First-principles data

r²SCAN predicts that Ni₈Pd₆Cu (P-1, no. 2) has a saturation magnetization of 0.50 T and a spin polarisation at the Fermi level of -69 %.